Ba2Pd4As3Bi (C222), Pd-site Cu (site 2 of 3), 1 in 12 | HISS | mean density of states in a window of roughly ±0.4 eV centred on EF 0.398 states/eV per atom
intermetallic Zr2AgAuZn4 (Amm2) | r²SCAN | mean density of states in a window of roughly ±0.4 eV centred on EF 0.456 states/eV per atom | mixing energy relative to ZrAuZn2 and ZrAgZn2 in the Cmcm structure 2.599 meV per atom
Zr4SnS8 (R-3m) | optB88-vdW | mean density of states in a window of roughly ±0.4 eV centred on EF 0.412 states/eV per atom
MnSeF (P3m1) | LDA | mean density of states in a window of roughly ±0.4 eV centred on EF 0.440 states/eV per atom | spin polarization near the Fermi level 59.38 % | maximum site-projected spin moment 3.967 Bohr magnetons
Ni3Mg2Si Laves phase | LDA | mean density of states in a window of roughly ±0.4 eV centred on EF 0.429 states/eV per atom
lutetium platinum arsenide (LuPtAs) (P6_3/mmc), Pt-site Ni, 1 in 12 | PBEsol | mean density of states in a window of roughly ±0.4 eV centred on EF 0.300 states/eV per atom
W3Nb4C3N4 (P3m1), N-site As (site 4 of 4), 25% As | MS2 | mean density of states in a window of roughly ±0.4 eV centred on EF 0.274 states/eV per atom
Sr6RhGa2 (P31m) | HSE06 | mean density of states in a window of roughly ±0.4 eV centred on EF 0.541 states/eV per atom
hafnium zirconium antimonide (Hf2Zr3Sb3) (P6_3/mcm), neutral native Sb interstitial, 32-atom cell | r²SCAN | mean density of states in a window of roughly ±0.4 eV centred on EF 0.642 states/eV per atom
AuCuInSn3 (P3m1), Ga substituting for Sn (site 4 of 6), 1 in 18 | PBEsol | mean density of states in a window of roughly ±0.4 eV centred on EF 0.387 states/eV per atom
Ti2NiAs (P-1) | HSE03 | mean density of states in a window of roughly ±0.4 eV centred on EF 0.596 states/eV per atom
1T-titanium diselenide (P-3m1), Ti-site Y, 1 in 9 | r2SCAN+rVV10 | mean density of states in a window of roughly ±0.4 eV centred on EF 0.202 states/eV per atom
intermetallic Co4Ni2Cu (P3m1) | HSE06 | mean density of states in a window of roughly ±0.4 eV centred on EF 0.351 states/eV per atom | spin polarization near the Fermi level -35.85 % | maximum site-projected spin moment 2.159 Bohr magnetons
intermetallic Cu4In3Sn (Pmm2), In-site Pb (site 2 of 3), 1 in 12 | HSE06 | mean density of states in a window of roughly ±0.4 eV centred on EF 0.275 states/eV per atom
ZrRu2SiGe (I4mm) | HSE06 | mean density of states in a window of roughly ±0.4 eV centred on EF 0.275 states/eV per atom | arithmetic mean of the Voigt and Reuss shear moduli 84.76 GPa | VRH Young's modulus 222.6 GPa | Γ-point frequency of the computational cell's topmost phonon branch 447.1 cm^-1 | mixing energy relative to ZrRu2Si2 and ZrRu2Ge2 in the I4/mmm structure -6.652 meV per atom | Poisson's ratio νH in the Hill approximation 0.313
Ca3ZnCd3 (Imm2) | r²SCAN | mean density of states in a window of roughly ±0.4 eV centred on EF 0.614 states/eV per atom | arithmetic mean of the Voigt and Reuss shear moduli 17.53 GPa | VRH Young's modulus 45.06 GPa | mixing energy relative to Ca3Zn4 and Ca3Cd4 in the Immm structure 2.478 meV per atom | Poisson's ratio νH in the Hill approximation 0.285 | polycrystalline longitudinal sound velocity 3.567 km/s
intermetallic La3Zn2Ga (Cmmm), neutral La monovacancy (next to 4 Ga and 4 Zn), 24-atom cell | r²SCAN | mean density of states in a window of roughly ±0.4 eV centred on EF 0.951 states/eV per atom
ZrAgZn2 (P4/mmm), Cu substituting for Zn, 1 in 16 | r2SCAN+SOC | mean density of states in a window of roughly ±0.4 eV centred on EF 0.538 states/eV per atom
MnPd7 (Fm-3m), neutral Mn vacancy, 32-atom cell | PBEsol (remark: not the ground state) | mean density of states in a window of roughly ±0.4 eV centred on EF 1.277 states/eV per atom | spin polarization near the Fermi level 0.48 % | maximum site-projected spin moment 4.077 Bohr magnetons
V4SO7 (Imm2), close pair | HSE06 | mean density of states in a window of roughly ±0.4 eV centred on EF 0.107 states/eV per atom | spin polarization near the Fermi level 98.38 % | total magnetization of the cell 6 Bohr magnetons | maximum site-projected spin moment 1.503 Bohr magnetons
titanium niobium germanide (TiNb2Ge2) (P4/mbm) | WC | mean density of states in a window of roughly ±0.4 eV centred on EF 0.431 states/eV per atom
strontium mercury tin germanide (Sr6Hg4Sn3Ge) (C2) | PBEsol | mean density of states in a window of roughly ±0.4 eV centred on EF 0.559 states/eV per atom | mixing energy relative to Sr3Hg2Sn2 and Sr3Hg2Ge2 in the Immm structure 5.858 meV per atom
cobalt palladium oxide (CoPdO3) (R-3), neutral Pd monovacancy, 40-atom cell | r²SCAN | mean density of states in a window of roughly ±0.4 eV centred on EF 0.517 states/eV per atom
intermetallic Y2PtZn3 (Pmm2) | PBEsol | mean density of states in a window of roughly ±0.4 eV centred on EF 0.634 states/eV per atom
TaGe2 (tantalum digermanide) (P3_212) | AM05 (remark: doubtful: the average over energy may be far from the value at the Fermi level itself, and can even change the other way) | mean density of states in a window of roughly ±0.4 eV centred on EF 0.321 states/eV per atom
chromium nickel phosphide (CrNiP) (Pnma) | HSE12s (remark: not the ground state) | mean density of states in a window of roughly ±0.4 eV centred on EF 0.140 states/eV per atom | spin polarization near the Fermi level 39.78 % | maximum site-projected spin moment 3.249 Bohr magnetons
xifengite (Fe5Si3), Fe-site Ni (8-fold site), 1 in 20 | r²SCAN | mean density of states in a window of roughly ±0.4 eV centred on EF 0.669 states/eV per atom | spin polarization near the Fermi level -59.05 % | total magnetization of the cell 35.63 Bohr magnetons | maximum site-projected spin moment 2.291 Bohr magnetons
magnesium manganese iridium boride (Mg2MnIr5B2) (P4/mbm), neutral Mn-on-Mg antisite defect, 40-atom cell | PBEsol (remark: not the ground state) | mean density of states in a window of roughly ±0.4 eV centred on EF 0.398 states/eV per atom | spin polarization near the Fermi level 43.66 % | total magnetization of the cell 15.72 Bohr magnetons | maximum site-projected spin moment 3.770 Bohr magnetons
intermetallic Ru5Rh7 (P2/m), Rh-site Au (next to 5 Rh and 7 Ru), 1 in 14 | WC | mean density of states in a window of roughly ±0.4 eV centred on EF 1.104 states/eV per atom
Ga3In4Te6Se (P-1), neutral native In interstitial, 28-atom cell | r²SCAN | mean density of states in a window of roughly ±0.4 eV centred on EF 0.391 states/eV per atom
tin germanide (SnGe5) (Pmm2) | vdW-DF3-opt1 | mean density of states in a window of roughly ±0.4 eV centred on EF 0.073 states/eV per atom
BaZn6Si2 (P4/mmm), Ag substituting for Zn (12-fold site), 1 in 24 | HSE06 (remark: doubtful) | mean density of states in a window of roughly ±0.4 eV centred on EF 0.202 states/eV per atom